DFT results

tetragonal VFe<sub>2</sub>Pt<sub>3</sub>(110) in P4/mmm, slab thickness = 7.6 Å by PBEsol+DMFT -> max. long-lived d moment (PM state) 2.873 Bohr magnetons, largest instantaneous d-shell magnetic moment 3.000 Bohr magnetons
D019 Fe<sub>3</sub>Ga, Cr<sub>Fe</sub> center, 1-in-18 replacement by PBEsol+DMFT -> max. long-lived d moment (PM state) 1.498 Bohr magnetons, largest instantaneous d-shell magnetic moment 2.209 Bohr magnetons
tetragonal TiNiAg in I4mm by PBEsol+DMFT -> max. long-lived d moment (PM state) 0.107 Bohr magnetons, largest instantaneous d-shell magnetic moment 1.639 Bohr magnetons
CoAlGe in P4/nmm, (100) surface, 11.7 Å film by PBEsol+DMFT -> max. long-lived d moment (PM state) 0.208 Bohr magnetons, largest instantaneous d-shell magnetic moment 1.365 Bohr magnetons, quasiparticle mass enhancement 1.354
tetragonal Rb<sub>2</sub>MnBr<sub>4</sub> in I4/mmm by PBEsol+DMFT -> max. long-lived d moment (PM state) 4.853 Bohr magnetons, largest instantaneous d-shell magnetic moment 4.867 Bohr magnetons
orthorhombic Y<sub>2</sub>Co<sub>5</sub>Ni<sub>5</sub> in Pmmm by PBEsol+DMFT -> max. long-lived d moment (PM state) 0.723 Bohr magnetons, largest instantaneous d-shell magnetic moment 1.571 Bohr magnetons
Mn2Co4SiGe in P4/mmm by PBEsol+DMFT -> max. long-lived d moment (PM state) 3.367 Bohr magnetons, largest instantaneous d-shell magnetic moment 3.551 Bohr magnetons
hexagonal Ta<sub>3</sub>Bi<sub>2</sub>S<sub>6</sub> in P6<sub>3</sub>/mcm, Mo<sub>Bi</sub> center, 1-in-8 replacement by PBEsol+DMFT -> max. long-lived d moment (PM state) 3.437 Bohr magnetons, largest instantaneous d-shell magnetic moment 3.649 Bohr magnetons
BaCo2F6 in P-31m by PBEsol+DMFT -> max. long-lived d moment (PM state) 2.929 Bohr magnetons, largest instantaneous d-shell magnetic moment 2.941 Bohr magnetons
tetragonal HfNi<sub>2</sub>Si<sub>2</sub> in I4/mmm, Cu<sub>Ni</sub> center, doped with 25% copper by PBEsol+DMFT -> max. long-lived d moment (PM state) 0.045 Bohr magnetons, largest instantaneous d-shell magnetic moment 0.954 Bohr magnetons
Ta<sub>2</sub>Rh<sub>2</sub>In, (001) film, with a thickness of about 8 Å, orientation given in the ordered crystal's own axes by PBEsol+DMFT -> max. long-lived d moment (PM state) 0.064 Bohr magnetons, largest instantaneous d-shell magnetic moment 1.235 Bohr magnetons, quasiparticle mass enhancement 1.034
cubic MoCo<sub>2</sub>Al in Fm-3m, neutral Co<sub>Mo</sub> center, 32 atoms/cell by PBEsol+DMFT -> max. long-lived d moment (PM state) 1.579 Bohr magnetons, largest instantaneous d-shell magnetic moment 1.854 Bohr magnetons
monoclinic NaZr<sub>2</sub>TiF<sub>11</sub> in C2/m by PBEsol+DMFT -> max. long-lived d moment (PM state) 1.963 Bohr magnetons, largest instantaneous d-shell magnetic moment 2.031 Bohr magnetons
monoclinic CoI<sub>2</sub>O<sub>6</sub>(001) in P2<sub>1</sub>, slab thickness = 9.3 Å by PBEsol+DMFT -> max. long-lived d moment (PM state) 2.887 Bohr magnetons, largest instantaneous d-shell magnetic moment 2.910 Bohr magnetons
orthorhombic Pd<sub>2</sub>Co<sub>2</sub>Ni<sub>2</sub>Si<sub>3</sub> in Amm2 by PBEsol+DMFT -> max. long-lived d moment (PM state) 0.346 Bohr magnetons, largest instantaneous d-shell magnetic moment 1.406 Bohr magnetons, quasiparticle mass enhancement 1.398
Ta5Mo in P4/mmm by PBEsol+DMFT -> max. long-lived d moment (PM state) 0.124 Bohr magnetons, largest instantaneous d-shell magnetic moment 1.721 Bohr magnetons, quasiparticle mass enhancement 1.020